Relaxed structures from a DFT study of Au on B's site in Al7BN8 (Cm)

They can include metastable forms and reference structures, such as a clean host or a free molecule. Learned potentials proposed many of the starting structures, and made any amorphous part.

A periodic cell (Al42AuB5N48), relaxed in r2SCAN with forces of up to 0.11 eV/Å left:
96
Lattice="9.7657 0 0.0055 4.8829 -9.1373 0.0027 -0.0177 0 -10.5579" pbc="T T T"
Al 4.997 -6.073 -10.542
N 12.896 -6.092 -10.532
Al 9.879 -3.064 -10.539
N 8.013 -3.046 -10.535
N 3.119 0 -10.527
Al 5.002 0 -10.547
Al 7.359 -7.573 -9.735
N 10.414 -7.592 -9.683
Al 12.269 -7.595 -9.677
Al 2.475 -1.565 -9.741
N 5.529 -1.546 -9.686
Al 7.384 -1.544 -9.68
N 5.477 -7.629 -9.643
Al 2.481 -4.616 -9.635
N 10.361 -4.601 -9.616
N 5.478 -4.537 -9.619
Al 7.364 -4.523 -9.631
N 10.359 -1.507 -9.64
N 8.056 -7.221 -8.083
N 3.171 -1.919 -8.089
Al 4.899 -7.567 -7.879
Al 9.874 -7.507 -7.927
Al 4.991 -1.631 -7.931
Al 9.78 -1.571 -7.876
N 12.74 -7.525 -7.8
N 3.02 -4.801 -7.78
Al 4.925 -4.584 -7.848
Al 9.809 -4.553 -7.845
N 7.902 -4.338 -7.777
N 7.852 -1.616 -7.803
Au 2.712 -0.003 -7.057
N 5.528 -6.092 -6.99
N 10.604 -6.069 -6.99
B 12.215 -6.093 -6.986
Al 7.365 -5.964 -6.978
Al 2.481 -3.175 -6.982
N 5.72 -3.067 -6.994
B 7.331 -3.045 -6.99
N 10.411 -3.045 -6.987
N 0.618 0.001 -7.017
N 5.282 -0.001 -6.997
Al 7.307 -0.001 -6.974
N 12.755 -6.101 -5.39
N 7.873 -3.037 -5.392
Al 4.878 -6.09 -5.271
N 3.123 -3.05 -5.252
Al 5.005 -3.047 -5.251
Al 9.76 -3.047 -5.268
N 7.964 -0.001 -5.254
N 8.005 -6.087 -5.248
Al 9.887 -6.09 -5.248
Al 0.091 0.001 -5.208
Al 4.887 0 -5.131
N 3.073 0.001 -4.836
Al 2.496 -4.557 -4.365
N 5.5 -4.595 -4.36
Al 7.379 -4.58 -4.362
N 10.383 -4.543 -4.357
N 5.473 -7.581 -4.338
N 10.412 -7.606 -4.332
Al 12.273 -7.63 -4.343
Al 7.357 -7.524 -4.254
Al 2.474 -1.613 -4.258
N 10.357 -1.555 -4.336
N 5.529 -1.53 -4.334
Al 7.389 -1.509 -4.346
Al 4.952 -7.619 -2.556
Al 9.84 -7.584 -2.562
Al 4.959 -4.563 -2.583
Al 9.841 -4.574 -2.58
Al 4.956 -1.553 -2.564
Al 9.836 -1.518 -2.554
N 12.808 -7.748 -2.505
N 7.924 -7.427 -2.45
N 7.928 -4.669 -2.538
N 3.047 -4.471 -2.542
N 3.04 -1.713 -2.455
N 7.927 -1.391 -2.508
N 10.584 -9.136 -1.745
N 5.705 -6.081 -1.734
B 7.359 -6.062 -1.708
N 10.437 -6.076 -1.71
Al 12.273 -6.092 -1.698
B 2.475 -3.077 -1.712
N 5.553 -3.061 -1.713
N 10.587 -3.055 -1.731
Al 7.389 -3.047 -1.7
N 0.679 0.001 -1.72
Al 2.52 -0.001 -1.717
B 7.345 -0.002 -1.726
N 7.863 -6.035 -0.174
N 2.979 -3.105 -0.178
N 7.891 -0.002 -0.139
Al 9.762 -6.085 -0.004
Al 4.878 -3.054 -0.007
Al 0.016 0 -0.006

A periodic cell (Al42AuB5N48, atomic moments summing to 1.5 μB), relaxed in r2SCAN with forces of up to 0.13 eV/Å left:
96
Lattice="9.7657 0 0.0055 4.8829 -9.1373 0.0027 -0.0177 0 -10.5579" pbc="T T T"
Al 5.001 -6.077 -10.539
N 12.899 -6.092 -10.535
Al 9.884 -3.06 -10.538
N 8.017 -3.047 -10.537
Al 0 0.001 -10.55
N 3.116 -0.002 -10.508
Al 5.004 0 -10.541
Al 7.365 -7.574 -9.711
N 10.4 -7.587 -9.676
Al 12.258 -7.589 -9.673
Al 2.482 -1.575 -9.726
N 5.525 -1.547 -9.685
Al 7.379 -1.549 -9.678
N 5.485 -7.627 -9.628
Al 2.485 -4.617 -9.636
N 10.366 -4.598 -9.619
N 5.48 -4.537 -9.622
Al 7.364 -4.519 -9.632
N 10.367 -1.51 -9.629
N 3.202 -1.898 -8.057
N 8.075 -7.278 -8.016
Al 4.857 -7.556 -7.875
Al 9.916 -7.549 -7.892
Al 5.033 -1.6 -7.905
Al 9.742 -1.581 -7.873
N 12.724 -7.497 -7.809
N 3.023 -4.797 -7.784
Al 4.928 -4.58 -7.848
Al 9.815 -4.558 -7.845
N 7.908 -4.355 -7.783
N 7.843 -1.651 -7.813
Au 2.594 -0.039 -7.139
N 5.291 -9.136 -7.012
N 5.531 -6.093 -6.991
N 10.602 -6.064 -6.986
B 12.211 -6.095 -6.995
Al 7.366 -5.966 -6.973
Al 2.486 -3.179 -6.988
N 5.723 -3.076 -6.989
B 7.328 -3.048 -6.999
N 10.415 -3.045 -6.99
N 5.454 -0.006 -7.003
Al 7.359 -0.006 -6.976
N 12.755 -6.1 -5.386
N 7.874 -3.035 -5.388
Al 4.878 -6.095 -5.271
Al 5.005 -3.051 -5.252
N 3.123 -3.05 -5.257
Al 9.763 -3.038 -5.269
Al 4.924 -9.133 -5.202
Al 9.833 -9.134 -5.2
N 12.821 -9.136 -5.22
N 8.005 -6.079 -5.245
Al 9.887 -6.082 -5.247
N 7.981 -9.124 -4.962
Al 2.498 -4.554 -4.366
N 5.5 -4.598 -4.357
Al 7.38 -4.577 -4.359
N 10.384 -4.534 -4.355
N 5.483 -7.589 -4.339
N 10.398 -7.603 -4.33
Al 12.259 -7.625 -4.338
Al 7.361 -7.521 -4.275
Al 2.479 -1.605 -4.286
N 5.512 -1.528 -4.333
Al 7.375 -1.51 -4.34
N 10.368 -1.539 -4.341
Al 4.952 -7.62 -2.556
Al 9.844 -7.587 -2.561
Al 4.959 -4.562 -2.582
Al 9.841 -4.571 -2.58
Al 4.96 -1.546 -2.563
Al 9.839 -1.513 -2.556
N 12.808 -7.743 -2.502
N 7.926 -7.451 -2.463
N 7.928 -4.678 -2.531
N 3.046 -4.46 -2.54
N 3.043 -1.68 -2.473
N 7.928 -1.394 -2.504
N 5.558 -9.135 -1.707
Al 7.397 -9.136 -1.692
N 10.588 -9.134 -1.739
N 5.709 -6.083 -1.733
B 7.354 -6.07 -1.707
N 10.437 -6.074 -1.711
Al 12.274 -6.088 -1.698
B 2.471 -3.073 -1.716
N 5.553 -3.058 -1.714
Al 7.391 -3.048 -1.699
N 10.591 -3.05 -1.733
B 7.35 0 -1.719
N 7.868 -6.042 -0.161
N 2.983 -3.1 -0.181
N 12.774 -9.136 -0.127
Al 9.768 -6.083 -0.001
Al 4.883 -3.051 -0.004

A periodic cell (Al42AuB5N48, charge +2, atomic moments summing to 1.5 μB), relaxed in r2SCAN with forces of up to 0.13 eV/Å left:
96
Lattice="9.7657 0 0.0055 4.8829 -9.1373 0.0027 -0.0177 0 -10.5579" pbc="T T T"
Al 5.008 0 -10.552
Al 4.997 -6.074 -10.546
N 12.9 -6.096 -10.539
Al 9.88 -3.063 -10.543
N 8.018 -3.043 -10.542
N 3.122 -0.001 -10.512
Al 7.342 -7.581 -9.766
Al 2.458 -1.559 -9.77
N 10.4 -7.586 -9.682
Al 12.264 -7.593 -9.691
N 5.514 -1.552 -9.684
Al 7.378 -1.548 -9.693
N 5.476 -7.632 -9.636
Al 2.481 -4.629 -9.649
N 10.367 -4.596 -9.62
N 5.485 -4.541 -9.623
Al 7.364 -4.512 -9.647
N 10.358 -1.503 -9.632
N 8.052 -7.312 -8.043
N 3.167 -1.826 -8.044
Al 4.87 -7.55 -7.89
Al 9.935 -7.514 -7.92
Al 4.94 -4.594 -7.857
Al 9.823 -4.543 -7.853
Al 5.049 -1.62 -7.922
Al 9.752 -1.585 -7.887
N 12.727 -7.513 -7.804
N 3.032 -4.775 -7.798
N 7.915 -4.365 -7.793
N 7.836 -1.629 -7.805
N 5.476 -9.136 -7.003
Au 7.56 -9.132 -7.025
N 10.198 -9.136 -6.993
N 5.53 -6.103 -6.99
N 10.601 -6.057 -6.989
B 12.211 -6.078 -6.976
Al 7.354 -5.951 -6.962
Al 2.47 -3.187 -6.964
N 5.714 -3.079 -6.994
B 7.327 -3.056 -6.981
N 10.411 -3.032 -6.987
Al 7.32 -0.001 -6.976
N 12.749 -6.095 -5.398
N 7.865 -3.045 -5.402
Al 4.872 -6.091 -5.269
N 8.008 -6.099 -5.252
N 3.124 -3.042 -5.255
Al 9.754 -3.047 -5.265
N 7.949 -0.001 -5.253
Al 4.939 -9.136 -5.177
Al 9.891 -6.082 -5.24
Al 5.008 -3.058 -5.243
Al 4.951 -0.001 -5.144
N 3.077 -0.002 -4.922
Al 2.495 -4.554 -4.36
N 5.5 -4.603 -4.359
Al 7.378 -4.586 -4.356
N 10.382 -4.535 -4.356
N 5.477 -7.587 -4.339
N 10.403 -7.606 -4.331
Al 12.27 -7.623 -4.339
N 5.521 -1.533 -4.335
Al 7.387 -1.516 -4.341
N 10.358 -1.55 -4.337
Al 7.343 -7.499 -4.241
Al 2.458 -1.642 -4.246
Al 4.946 -7.62 -2.551
Al 9.854 -7.587 -2.554
Al 4.96 -4.563 -2.582
Al 9.841 -4.574 -2.579
Al 4.971 -1.55 -2.557
N 12.806 -7.746 -2.509
N 7.935 -7.455 -2.454
N 7.927 -4.688 -2.53
N 3.043 -4.45 -2.531
N 3.052 -1.678 -2.463
Al 9.831 -1.516 -2.548
N 7.925 -1.393 -2.511
N 5.56 -9.136 -1.712
N 5.714 -6.085 -1.735
B 7.346 -6.058 -1.714
N 10.44 -6.074 -1.715
Al 12.274 -6.091 -1.702
B 2.461 -3.09 -1.714
N 5.557 -3.062 -1.718
N 10.597 -3.051 -1.732
Al 7.391 -3.05 -1.706
Al 2.514 -0.001 -1.701
N 5.708 0.001 -1.746
B 7.344 -0.002 -1.729
N 7.875 -6.039 -0.156
N 2.99 -3.102 -0.163
N 7.881 -0.002 -0.138
Al 9.776 -6.075 -0.013
Al 4.892 -3.064 -0.017
Al 0.004 0.001 -0.008

A periodic cell (Al42AuB5N48, charge -2), relaxed in r2SCAN with forces of up to 0.16 eV/Å left:
96
Lattice="9.7657 0 0.0055 4.8829 -9.1373 0.0027 -0.0177 0 -10.5579" pbc="T T T"
Al 5.003 -6.071 -10.532
Al 9.738 -6.101 -10.535
N 12.9 -6.078 -10.528
N 8.018 -3.058 -10.53
Al 9.887 -3.066 -10.528
Al 4.855 -3.036 -10.537
Al 0.012 0 -10.541
N 3.126 0 -10.533
Al 5.009 0.001 -10.538
Al 7.375 -7.595 -9.675
N 10.428 -7.6 -9.682
Al 12.271 -7.582 -9.66
Al 7.388 -1.555 -9.662
Al 2.493 -1.544 -9.679
N 5.545 -1.536 -9.685
N 5.48 -7.619 -9.633
Al 2.487 -4.601 -9.619
N 10.365 -4.605 -9.611
N 5.482 -4.532 -9.614
Al 7.37 -4.536 -9.616
N 10.364 -1.517 -9.63
N 8.147 -7.202 -8.084
N 3.265 -1.939 -8.089
Al 4.859 -7.566 -7.863
Al 9.919 -7.575 -7.882
Al 5.037 -1.562 -7.885
Al 9.743 -1.571 -7.86
N 12.721 -7.451 -7.811
N 3.02 -4.782 -7.771
Al 4.925 -4.564 -7.836
Al 9.808 -4.574 -7.833
N 7.902 -4.358 -7.769
N 7.839 -1.688 -7.814
Au 2.439 -0.005 -7.165
N 5.086 -9.136 -7.007
N 5.534 -6.086 -6.991
N 10.611 -6.066 -6.978
B 12.209 -6.094 -7.012
Al 7.381 -6.007 -6.984
Al 2.499 -3.132 -6.988
N 5.728 -3.071 -6.981
N 10.418 -3.051 -6.989
B 7.325 -3.047 -7.013
N 5.546 0 -6.982
Al 7.453 -0.001 -6.956
N 12.77 -6.103 -5.365
N 7.887 -3.037 -5.368
Al 4.888 -6.102 -5.269
Al 9.772 -3.036 -5.266
N 8.008 -6.085 -5.24
Al 9.89 -6.09 -5.247
N 3.127 -3.053 -5.244
Al 5.008 -3.048 -5.249
Al 0.042 0 -5.212
Al 4.928 0 -5.206
N 7.934 -0.001 -5.165
N 3.142 -0.001 -4.868
Al 2.502 -4.556 -4.367
Al 7.385 -4.583 -4.363
N 5.489 -7.591 -4.332
Al 7.383 -7.564 -4.286
N 10.41 -7.593 -4.319
Al 12.259 -7.625 -4.323
N 5.504 -4.598 -4.349
N 10.387 -4.539 -4.346
Al 2.5 -1.575 -4.29
N 5.528 -1.544 -4.322
Al 7.377 -1.514 -4.326
N 10.373 -1.546 -4.33
Al 4.961 -7.62 -2.556
Al 9.83 -7.589 -2.566
Al 4.956 -4.56 -2.575
Al 9.838 -4.575 -2.573
Al 4.948 -1.548 -2.568
Al 9.846 -1.517 -2.554
N 12.814 -7.742 -2.48
N 7.916 -7.427 -2.452
N 7.927 -4.667 -2.532
N 3.046 -4.473 -2.536
N 3.033 -1.713 -2.457
N 7.934 -1.397 -2.482
N 5.701 -6.079 -1.728
B 7.357 -6.077 -1.696
N 10.43 -6.079 -1.698
Al 12.27 -6.089 -1.686
B 2.475 -3.063 -1.699
N 5.548 -3.057 -1.7
N 10.585 -3.057 -1.725
Al 7.387 -3.05 -1.688
N 0.68 0.001 -1.708
Al 2.523 -0.001 -1.713
N 5.707 0.001 -1.743
B 7.356 -0.001 -1.708
N 7.856 -6.048 -0.168
N 2.974 -3.091 -0.173
N 7.907 -0.001 -0.119

A periodic cell (Al42AuB5N48, charge -1, atomic moments summing to 0.8 μB), relaxed in r2SCAN with forces of up to 0.12 eV/Å left:
96
Lattice="9.7657 0 0.0055 4.8829 -9.1373 0.0027 -0.0177 0 -10.5579" pbc="T T T"
Al 0.005 0 -10.554
Al 5.001 -6.073 -10.54
N 12.898 -6.087 -10.532
N 8.015 -3.051 -10.534
Al 9.883 -3.064 -10.537
N 3.12 0 -10.534
Al 5.004 0.001 -10.545
Al 7.369 -7.582 -9.711
N 10.416 -7.595 -9.684
Al 12.266 -7.589 -9.671
Al 2.485 -1.557 -9.715
N 5.531 -1.542 -9.687
Al 7.381 -1.549 -9.674
N 5.48 -7.624 -9.639
Al 2.483 -4.609 -9.63
N 10.361 -4.603 -9.617
N 5.478 -4.534 -9.62
Al 7.365 -4.53 -9.627
N 10.363 -1.512 -9.635
N 8.095 -7.227 -8.081
N 3.209 -1.912 -8.085
Al 4.87 -7.564 -7.875
Al 9.898 -7.55 -7.903
Al 5.014 -1.587 -7.906
Al 9.751 -1.573 -7.872
N 12.732 -7.493 -7.809
N 3.021 -4.792 -7.779
Al 4.927 -4.574 -7.845
Al 9.809 -4.564 -7.842
N 7.902 -4.346 -7.776
N 7.847 -1.646 -7.813
Au 2.575 -0.003 -7.096
N 5.532 -6.091 -6.994
N 10.606 -6.068 -6.987
B 12.213 -6.094 -6.998
Al 7.375 -5.986 -6.987
Al 2.49 -3.153 -6.99
N 5.722 -3.068 -6.991
B 7.327 -3.045 -7.002
N 10.414 -3.047 -6.991
N 0.401 0.001 -7.016
N 5.452 -0.001 -6.991
Al 7.358 -0.002 -6.97
N 12.76 -6.102 -5.386
N 7.877 -3.036 -5.389
Al 4.883 -6.096 -5.274
Al 9.886 -6.091 -5.251
N 3.122 -3.052 -5.252
Al 5.004 -3.046 -5.253
Al 9.764 -3.041 -5.271
N 8.004 -6.085 -5.249
Al 0.06 0 -5.209
Al 4.91 0 -5.183
N 7.949 -0.001 -5.218
N 3.106 0 -4.866
Al 2.499 -4.557 -4.37
N 5.502 -4.596 -4.36
Al 7.382 -4.581 -4.367
N 10.385 -4.541 -4.357
N 5.481 -7.586 -4.338
N 10.41 -7.6 -4.33
Al 12.264 -7.629 -4.338
Al 7.371 -7.545 -4.275
Al 2.487 -1.592 -4.278
N 10.365 -1.55 -4.336
N 5.527 -1.536 -4.332
Al 7.382 -1.51 -4.341
Al 4.955 -7.619 -2.559
Al 9.834 -7.588 -2.569
Al 4.955 -4.562 -2.584
Al 9.837 -4.574 -2.582
Al 4.95 -1.549 -2.571
Al 9.839 -1.518 -2.557
N 12.809 -7.745 -2.497
N 7.918 -7.426 -2.456
N 7.925 -4.668 -2.538
N 3.044 -4.471 -2.542
N 3.034 -1.714 -2.46
N 7.928 -1.395 -2.5
N 10.585 -9.136 -1.745
N 5.702 -6.08 -1.735
B 7.357 -6.07 -1.706
N 10.433 -6.077 -1.71
Al 12.271 -6.091 -1.695
B 2.474 -3.07 -1.709
N 5.549 -3.059 -1.712
N 10.584 -3.057 -1.732
Al 7.387 -3.048 -1.697
N 0.677 0.001 -1.717
Al 2.52 -0.001 -1.72
B 7.349 -0.002 -1.719
N 7.859 -6.04 -0.175
N 2.976 -3.099 -0.178
N 7.898 -0.001 -0.132
Al 9.759 -6.093 0.004
Al 4.875 -3.045 0.002

A periodic cell (Al42AuB5N48, charge +1, atomic moments summing to 0.7 μB), relaxed in r2SCAN with forces of up to 0.13 eV/Å left:
96
Lattice="9.7657 0 0.0055 4.8829 -9.1373 0.0027 -0.0177 0 -10.5579" pbc="T T T"
Al 4.995 -6.075 -10.546
N 12.895 -6.096 -10.536
Al 9.878 -3.063 -10.543
N 8.013 -3.044 -10.54
N 3.116 -0.002 -10.495
Al 5.003 -0.001 -10.545
Al 7.349 -7.567 -9.732
N 10.395 -7.586 -9.676
Al 12.259 -7.594 -9.683
Al 2.464 -1.577 -9.739
N 5.513 -1.554 -9.682
Al 7.376 -1.547 -9.687
N 5.476 -7.627 -9.638
Al 2.478 -4.624 -9.641
N 10.361 -4.599 -9.619
N 5.478 -4.539 -9.622
Al 7.361 -4.515 -9.639
N 10.357 -1.51 -9.636
N 8.044 -7.251 -8.018
N 3.16 -1.897 -8.031
Al 4.879 -7.558 -7.885
Al 9.903 -7.504 -7.913
Al 4.926 -4.593 -7.853
Al 5.019 -1.64 -7.92
Al 9.761 -1.583 -7.882
N 12.73 -7.518 -7.807
N 3.022 -4.803 -7.788
Al 9.811 -4.548 -7.85
N 7.905 -4.343 -7.786
N 7.843 -1.628 -7.809
Au 2.713 -0.012 -7.189
N 5.525 -6.097 -6.988
N 10.602 -6.06 -6.986
B 12.213 -6.091 -6.984
Al 7.353 -5.936 -6.962
Al 2.469 -3.208 -6.969
N 5.719 -3.08 -6.991
B 7.329 -3.05 -6.99
N 10.407 -3.043 -6.985
N 0.609 -0.001 -7.039
N 5.317 -0.005 -7.016
Al 7.321 -0.004 -6.987
N 12.749 -6.099 -5.39
N 7.868 -3.04 -5.394
Al 4.871 -6.093 -5.27
N 3.124 -3.054 -5.253
Al 9.755 -3.046 -5.266
N 7.96 -0.002 -5.262
Al 4.963 -9.136 -5.213
N 8.006 -6.082 -5.246
Al 9.889 -6.083 -5.242
Al 5.006 -3.056 -5.247
Al 4.933 0 -5.165
N 7.968 -9.135 -4.919
Al 2.496 -4.557 -4.356
N 5.501 -4.601 -4.358
Al 7.379 -4.579 -4.352
N 10.383 -4.538 -4.355
N 5.479 -7.589 -4.345
N 10.405 -7.61 -4.335
Al 12.272 -7.63 -4.346
Al 7.352 -7.508 -4.261
Al 2.468 -1.63 -4.267
N 5.521 -1.528 -4.34
Al 7.388 -1.51 -4.347
N 10.362 -1.547 -4.344
Al 4.951 -7.625 -2.558
Al 9.85 -7.589 -2.558
Al 4.96 -4.565 -2.583
Al 9.841 -4.573 -2.58
Al 4.966 -1.549 -2.563
Al 9.836 -1.513 -2.557
N 12.807 -7.748 -2.511
N 7.931 -7.455 -2.459
N 7.929 -4.68 -2.529
N 3.047 -4.461 -2.534
N 3.046 -1.684 -2.465
N 7.927 -1.392 -2.512
N 5.71 -6.087 -1.737
B 7.352 -6.065 -1.709
N 10.438 -6.076 -1.716
Al 12.273 -6.093 -1.7
B 2.467 -3.08 -1.714
N 5.554 -3.061 -1.719
N 10.592 -3.05 -1.734
Al 7.39 -3.048 -1.704
N 0.678 0 -1.714
Al 2.517 -0.001 -1.691
N 5.705 0 -1.744
B 7.347 -0.002 -1.728
N 7.869 -6.04 -0.162
N 2.984 -3.103 -0.17
N 7.883 -0.002 -0.137
Al 9.768 -6.079 -0.012
Al 4.884 -3.062 -0.016
Al 0.01 0 -0.003

A periodic cell (Al42AuB5N48, charge +1, atomic moments summing to 2.3 μB), relaxed in r2SCAN with forces of up to 0.13 eV/Å left:
96
Lattice="9.7657 0 0.0055 4.8829 -9.1373 0.0027 -0.0177 0 -10.5579" pbc="T T T"
Al 5.003 -6.079 -10.547
N 12.903 -6.095 -10.54
Al 9.886 -3.062 -10.543
N 8.02 -3.045 -10.542
N 3.121 -0.002 -10.516
Al 5.006 -0.001 -10.549
Al 7.357 -7.583 -9.746
N 10.399 -7.587 -9.682
Al 12.257 -7.591 -9.688
Al 2.474 -1.558 -9.749
N 5.514 -1.552 -9.685
Al 7.373 -1.551 -9.69
N 5.484 -7.631 -9.63
Al 2.484 -4.625 -9.649
N 10.369 -4.598 -9.623
N 5.487 -4.542 -9.627
Al 7.367 -4.517 -9.646
N 10.366 -1.507 -9.627
N 8.079 -7.336 -8.026
N 3.194 -1.801 -8.028
Al 9.953 -7.555 -7.898
Al 4.836 -7.549 -7.889
Al 4.943 -4.588 -7.856
Al 9.827 -4.551 -7.852
Al 5.069 -1.583 -7.901
Al 9.719 -1.59 -7.886
N 12.714 -7.487 -7.815
N 3.034 -4.769 -7.8
N 7.918 -4.373 -7.796
N 7.828 -1.656 -7.817
Au 7.408 -9.136 -7.042
N 5.535 -6.107 -6.998
N 10.599 -6.057 -6.99
B 12.207 -6.081 -6.991
Al 7.366 -5.968 -6.973
Al 2.483 -3.171 -6.977
N 5.714 -3.08 -6.994
B 7.323 -3.058 -6.994
N 10.417 -3.031 -6.994
N 0.389 -0.001 -7.013
N 5.453 -0.001 -6.994
Al 7.355 -0.002 -6.978
N 12.753 -6.098 -5.396
N 7.869 -3.042 -5.4
Al 4.877 -6.099 -5.274
N 8.004 -6.095 -5.254
N 3.122 -3.046 -5.258
Al 9.76 -3.042 -5.271
Al 9.887 -6.084 -5.247
Al 5.005 -3.057 -5.249
Al 0.019 -0.001 -5.187
Al 4.967 -0.001 -5.194
N 7.927 -0.002 -5.227
N 3.102 -0.002 -4.958
Al 2.496 -4.554 -4.367
N 5.499 -4.605 -4.362
Al 7.378 -4.586 -4.363
N 10.382 -4.536 -4.359
N 5.485 -7.597 -4.345
N 10.397 -7.604 -4.332
Al 12.258 -7.624 -4.338
Al 7.359 -7.518 -4.258
Al 2.475 -1.624 -4.262
N 5.514 -1.535 -4.335
Al 7.375 -1.517 -4.339
N 10.368 -1.543 -4.343
Al 4.952 -7.622 -2.558
Al 9.849 -7.59 -2.561
Al 4.96 -4.564 -2.584
Al 9.842 -4.575 -2.582
Al 4.965 -1.549 -2.563
Al 9.836 -1.518 -2.556
N 12.81 -7.744 -2.506
N 7.931 -7.459 -2.46
N 7.928 -4.686 -2.534
N 3.045 -4.455 -2.537
N 3.047 -1.683 -2.465
N 7.928 -1.398 -2.508
N 5.714 -6.086 -1.737
B 7.351 -6.066 -1.712
N 10.44 -6.076 -1.716
Al 12.275 -6.089 -1.702
B 2.468 -3.077 -1.716
N 5.556 -3.062 -1.717
Al 7.392 -3.053 -1.705
N 10.596 -3.052 -1.733
N 0.675 -0.001 -1.715
Al 2.513 -0.003 -1.7
N 5.708 0 -1.747
B 7.348 -0.003 -1.727
N 7.873 -6.044 -0.158
N 2.989 -3.098 -0.161
N 7.888 -0.003 -0.134
Al 9.774 -6.081 -0.01
Al 4.89 -3.06 -0.012
Al 0.013 -0.001 -0.001

A periodic cell (Al42AuB5N48, charge -2), relaxed in r2SCAN with forces of up to 0.17 eV/Å left:
96
Lattice="9.7657 0 0.0055 4.8829 -9.1373 0.0027 -0.0177 0 -10.5579" pbc="T T T"
Al 4.998 -6.079 -10.531
Al 9.732 -6.116 -10.534
N 12.895 -6.087 -10.527
N 8.011 -3.069 -10.528
Al 9.881 -3.075 -10.524
Al 4.85 -3.047 -10.54
Al 0.011 -0.011 -10.54
N 3.12 -0.008 -10.532
Al 5.003 -0.01 -10.536
Al 7.369 -7.602 -9.682
N 10.428 -7.613 -9.684
Al 12.268 -7.592 -9.659
Al 2.492 -1.554 -9.675
Al 7.377 -1.568 -9.659
N 5.533 -1.549 -9.681
N 5.475 -7.627 -9.636
Al 2.477 -4.614 -9.616
N 10.353 -4.619 -9.608
N 5.476 -4.541 -9.614
Al 7.363 -4.548 -9.613
N 10.363 -1.526 -9.63
N 8.159 -7.186 -8.103
N 3.234 -1.904 -8.067
Al 4.859 -7.579 -7.863
Al 9.927 -7.586 -7.882
Al 5.013 -1.567 -7.881
Al 9.739 -1.59 -7.864
N 12.722 -7.462 -7.81
N 3.018 -4.786 -7.771
Al 4.923 -4.574 -7.835
Al 9.804 -4.582 -7.826
N 7.896 -4.362 -7.764
N 7.838 -1.698 -7.815
Au 7.299 -9.019 -7.111
N 5.527 -6.094 -6.99
N 10.61 -6.076 -6.974
B 12.206 -6.104 -7.013
Al 7.374 -6.017 -6.979
Al 2.498 -3.132 -6.991
N 5.721 -3.075 -6.983
B 7.323 -3.053 -7.022
N 10.416 -3.061 -6.985
N 0.194 -0.022 -7.015
N 5.539 -0.01 -6.974
Al 7.447 -0.014 -6.957
N 12.768 -6.11 -5.366
N 7.884 -3.04 -5.366
Al 4.886 -6.109 -5.267
Al 5.004 -3.057 -5.251
Al 9.771 -3.046 -5.264
N 8.008 -6.091 -5.237
Al 9.889 -6.099 -5.242
N 3.124 -3.065 -5.243
Al 0.031 -0.01 -5.215
Al 4.923 -0.009 -5.199
N 7.921 -0.008 -5.16
N 3.147 -0.011 -4.843
Al 2.5 -4.563 -4.364
N 5.502 -4.606 -4.35
Al 7.383 -4.588 -4.363
N 5.483 -7.602 -4.332
Al 7.379 -7.571 -4.284
N 10.411 -7.603 -4.319
Al 12.257 -7.628 -4.316
N 10.386 -4.548 -4.344
Al 2.494 -1.589 -4.284
N 5.524 -1.554 -4.321
N 10.367 -1.552 -4.329
Al 7.371 -1.525 -4.319
Al 4.96 -7.628 -2.555
Al 9.826 -7.601 -2.567
Al 4.955 -4.569 -2.577
Al 9.839 -4.588 -2.572
Al 4.945 -1.556 -2.567
Al 9.845 -1.527 -2.551
N 12.814 -7.753 -2.476
N 7.912 -7.432 -2.45
N 7.926 -4.676 -2.531
N 3.045 -4.482 -2.532
N 3.029 -1.725 -2.451
N 7.933 -1.407 -2.479
N 5.696 -6.086 -1.727
B 7.356 -6.079 -1.693
N 10.426 -6.092 -1.696
Al 12.265 -6.099 -1.687
B 2.47 -3.072 -1.697
N 5.544 -3.065 -1.699
Al 7.383 -3.059 -1.687
N 10.579 -3.067 -1.72
N 0.678 -0.008 -1.708
Al 2.521 -0.009 -1.713
N 5.702 -0.009 -1.74
B 7.352 -0.013 -1.704
N 7.85 -6.056 -0.172
N 2.968 -3.103 -0.165
N 7.903 -0.013 -0.114
